Simulation summary

| Formula | Space group | System | experiment | Theory | Remark | Average electron effective mass [m₀] |
|---|---|---|---|---|---|---|
| TlI-type SnS | - | uniaxially strained by +1.2% along [001] | unstrained SnS (orthorhombic, Pnma): electron mass 0.45 m_e (density-of-states) | DFT-LDA | - | 0.20 |
| AgYF$_{2}$I$_{2}$ | #160 | - | - | optB88-vdW | - | 2.85 |
| Mg$_{2}$SnSiN$_{4}$ | #5 | pressurized to 8 GPa | - | DFT (PBE) | - | 0.27 |
| ZrTiSn$_{2}$S$_{8}$ | - | freestanding sheet, under an in-plane biaxial strain of +2% | - | DFT (PBE) | doubtful: the gap is so narrow that the bands may be inverted | 0.50 |
| MgZn$_{3}$O$_{4}$ | #9 | -3% biaxial strain parallel to (001), zero out-of-plane strain | - | GLLB-SC | - | 0.30 |
| ScH$_{2}$F | #123 | - | - | DFT (PBEsol) | - | 0.94 |
| Cd8SSe7 | Pm | +4.5% shear strain between [100] and [010] | - | DFT-LDA | - | 0.05 |
| n = 3 Ruddlesden–Popper Sr$_{4}$Ti$_{3}$O$_{10}$ | - | - | - | DFT (PBEsol) | - | 0.60 |
| YInN2 | P3m1 | - | - | r2SCAN meta-GGA | - | 0.21 |
| perovskite BaSnO$_{3}$ | - | - | BaSnO3 (Pm-3m): electron mass 0.4 m_e (film, 298 K, from thermopower versus carrier density, La-doped, thermopower modulation) | DFT (PBE) | - | 0.12 |
| Sn$_{4}$SSe$_{3}$ | #6 | pressurized to 2 GPa | - | rev-vdW-DF2 | - | 0.18 |
| MnH2O2 | P-3m1 | with the lattice vectors of MgH2O2 | - | DFT-LDA | doubtful | 1.16 |
| NiZnTi$_{2}$O$_{6}$ | #146 | uniaxially strained by -2% along [1$\bar{1}$00] | - | WC | doubtful | 2.60 |
| Ba$_{2}$PbO$_{4}$ | #55 | - | - | r2SCAN+D3(BJ) | - | 0.45 |
| WMo$_{3}$O$_{12}$ | #6 | sheared by +1.8% between the [100] and [001] axes | - | rev-vdW-DF2 | - | 0.89 |
| NaBiS$_{2}$ | #166 | (0001) in-plane biaxial strain of +1.6% | - | r2SCAN+D3(BJ) | - | 0.27 |
| BN | #194 | (0001) in-plane biaxial strain of -0.5% | - | DFT-LDA | - | 0.49 |
| CsCaH$_{3}$ | #221 | - | - | DFT-LDA | - | 0.42 |
| Y$_{2}$HfSiO$_{7}$ | #8 | uniaxially strained by +1% along [001] | - | DFT-LDA | - | 0.48 |
| ZrOSe | P-4m2 | - | - | DFT (PBE) | doubtful: it relaxed to a cell whose proportions differ from the given one's by over 8% | 0.60 |
| KCrAs$_{2}$O$_{7}$ | #5 | (001) in-plane biaxial strain of -1.5% | - | DFT (PBEsol) | doubtful: the cells may differ in a second way, such as a distortion that only some of them made, so their differences needn't come from the stated change | 0.72 |
| CsBr | #225 | at the lattice parameters of CsCl | - | DFT (PBEsol) | - | 0.34 |
| BiSb$_{3}$S$_{3}$Te$_{3}$ | - | freestanding sheet | - | DFT (PBE) | - | 0.13 |
| CsGeBrCl$_{2}$ | #123 | - | - | DFT (PBE) | - | 0.14 |